First-principles data

r²SCAN+rVV10 run on (100) monoclinic cobalt phosphoselenide surface in P21/c, 16.6 Å thick film finished: conduction band minimum below the vacuum level = 4.71 eV
PBEsol+DMFT run on tetragonal Ti-Pt compound TiPt8 in I4/mmm, Au dopant on a Pt site (Au_Pt) (next to 11 Pt and 1 Ti), with 6.25% gold finished: maximum long-time d-shell magnetic moment in the paramagnetic phase = 0.054 μB, largest instantaneous d-shell magnetic moment = 1.542 μB
WC run on (010) monoclinic Rh-Bi compound RhBi2 surface in P21/c, 6.8 Å thick film finished: IP = 4.14 eV
r²SCAN+D3(BJ)-ATM run on HfZrS2Se2 in P21/m, sheet, 1 layer finished: ΔH_f = -1.66 eV/atom
r2SCAN meta-GGA run on monoclinic InGa5Sb3BiAs2 in Pm finished: As–neighbour distance averaged over the 4 closest atoms = 2.519 Å, Bi–neighbour distance averaged over the 4 closest atoms = 2.724 Å
HISS run on Y-Sc-Ni compound YSc2Ni3, film with its surfaces parallel to the (110) planes, ~9 Å thick finished: calculated energy band gap = 0.00 eV
r2SCAN meta-GGA run on tetragonal Ca-Rh-Ir-Sn compound Ca2RhIr3Sn4 in P-4m2, neutral Sn vacancy defect (v_Sn) (site 2 of 3), supercell of 30 atoms finished: mean radial displacement of the defect's first coordination shell (positive outward) = 0.039 Å, maximum atomic displacement in the host lattice = 0.156 Å
HSE06 hybrid DFT run on trigonal yttrium zirconium nitride Y3Zr2N4 in P-3m1 finished: near-Fermi-level density of states (DOS, window half-width ≈ 0.4 eV) = 0.312 states/eV per atom
DFT (PBEsol) run on (110) antifluorite lithium sulphide surface in Fm-3m, 4.0 Å thick film finished: mean nearest-neighbor separation = 2.362 Å, geometric slab thickness excluding atomic radii = 1.794 Å, minimum nearest-neighbour distance = 2.362 Å
r2SCAN meta-GGA run on tetragonal Sc-Pt-Au compound ScPtAu in I4mm, Ti dopant on a Sc site (Ti_Sc), with 11.1% titanium finished: near-Fermi-level density of states (DOS, window half-width ≈ 0.4 eV) = 0.433 states/eV per atom
r2SCAN meta-GGA run on rhombohedral HfTeH2 in R3m finished: harmonic mean of the directional hole effective masses = 0.272 m₀
SOGGA run on monoclinic Mg-Fe-Pd-In compound Mg6FePd5In2 in C2/m, two solute atoms far from each other finished: near-Fermi-level density of states (DOS, window half-width ≈ 0.4 eV) = 0.529 states/eV per atom, spin polarization near the Fermi level = -33.44 %, total spin magnetic moment of the cell = 3.343 μB, largest local spin magnetic moment μ_spin = 2.167 μB